Calculated properties

With HSE06 ΔSCF on r2SCAN+rVV10 geometries, we obtain for an N atom (in C6H18N3Sn; bonded to 2 C and Sn; accepting an H bond from O; one of 2 alike) of the adsorbed product of the step O-H* + Sn(NMe2)4 → O-Sn(NMe2)3* + HNMe2 on (101) surface of α-cristobalite SiO<sub>2</sub> with a single-silanol density of 4.9 nm⁻² (coverage = 0.61/nm2) (remark: not checked against measurements; the product may have lower forms) a ΔE<sub>B</sub>(N 1s) vs. gas-phase Sn[N(CH3)2]4 (N bonded to 2 C and Sn) of 1.34 eV.
With r2SCAN with semicore states, we obtain for an In atom (bonded to 6 O at 2.12 to 2.21 Å) in amorphous InGaZnO4 (defect-free, quenched sample 8) (remark: such values missed their lab check, which had only other elements; a learned potential made the glass) a C_Q (e²qQ/h) of ¹¹⁵In of 133 MHz.